First-principles data

When Mg2SiGeN4 (Pc) is calculated with HSE06 (remark: doubtful: it includes the strain energy of another functional's geometry), the mixing enthalpy with respect to Pna21 MgGeN2 and Pna21 MgSiN2 is 2.393 meV per atom. We ran TPSS on a neutral vacancy on the K sublattice in K2As2SnS6 (P-3) (33-site supercell, all Δμ = 0 relative to the elemental phases) (remark: doubtful: it includes the strain energy of another functional's geometry) and found that its energy of formation is 3.29 eV. We ran PBEsol on the (0001) face of ilmenite-type MgSnO3 (R-3) (14.1 Å thick) and found that its mean NN distance is 2.011 Å, its slab thickness between the outermost nuclei is 12.28 Å and its shortest interatomic distance d_min is 1.900 Å. We ran PBEsol on Ta2Si (I4/mcm) and found that its V/N is 15.8 A^3/atom. When Ta4Nb2N3 (Cm) is calculated with r2SCAN, the V/N is 13.4 A^3/atom. When an atomically thin sheet of Ti2Sn2S7Se (Cm) (2-layer slab) is calculated with LDA, the calculated energy gap is 0.00 eV. When an atomically thin sheet of NbS2Cl2 (C2/m) (layer count 1) is calculated with HSE06, the calculated direct gap E_g,dir is 2.680 eV. When the (10-10) surface of wurtzite InAs (P63mc) (7.6 Å film) is calculated with PBE, the mean NN distance is 2.635 Å, the slab thickness between the outermost nuclei is 5.691 Å and the shortest interatomic distance d_min is 2.596 Å. When LaY (P3m1) is calculated with r2SCAN, the ΔE_f is 0.01 eV atom⁻¹. We ran PBEsol on a Sr dopant on an Y site in Na3CaYSe4 (P-43m) (substitution level 1/4) and found that its substitution energy is 1.11 eV. We ran r2SCAN on the (110) surface of CoCuAl (I4mm) (10.0 Å film) and found that its WF is 4.79 eV. We ran PBEsol on the (010) face of BiSbSeTe2 (Cm) (4.3 Å thick) and found that its E_vac − E_VBM is 4.83 eV. When Hf substituting for Sc in LiSc2Ga2 (P4/mbm) (1 in 12) is calculated with PBE, the substitution energy is 0.33 eV. When the (11-20) surface of RbSrCO3F (P-6m2) (10.5 Å film) is calculated with HSE06, the electron affinity χ is 1.41 eV. We ran PBE on BaSr3In2Ta2O12 (I4mm) and found that its V/N is 14.4 A^3/atom. We ran PBE on NaLi3H4 (Pm-3m) and found that its static dielectric constant κ is 26.8. We ran PBEsol+D3(BJ) on a neutral vacancy on the N sublattice (site 4 of 8) in SnSi5N8 (Pm) (28-site supercell, all Δμ = 0 relative to the elemental phases) (remark: doubtful: it includes the strain energy of another functional's geometry) and found that its energy of formation is 3.19 eV. When a neutral vacancy on the Ge sublattice (next to 1 Cd and 3 Ge) in CdSnGe2Te2 (R3m) (24 atoms per supercell) is calculated with PBE+D3(BJ), the DOS near E_F (about ±0.4 eV) is 0.374 states/eV per atom. We ran PBE on Al5AsSb4 (R3m) (remark: doubtful: it includes the strain energy of another functional's geometry) and found that its ΔE_f is -0.23 eV atom⁻¹. When the (001) face of TiSi2O6 (C2/c) (10.1 Å thick) is calculated with PBE, the surface energy γ is 1.78 J/m^2. We ran PBEsol on a neutral Cd interstitial in CdSnAs2 (R-3m) (28-atom cell, from the pure elements) and found that its energy of formation is 1.00 eV. When CoPtAl2 (P4/mmm) is calculated with PBEsol, the lattice parameter a is 2.966 Å and the c lattice constant is 5.837 Å. We ran r2SCAN on the (0001) face of ReRu3 (P6_3/mmc) (4.3 Å thick) and found that its DOS near E_F (about ±0.2 eV) is 1.173 states/eV per atom. Experimentally, VO2 (P21/c) has a work function of 4.81 eV. When the (001) face of rutile VO2 (4.2 Å thick) is calculated with PBEsol, the WF is 4.78 eV.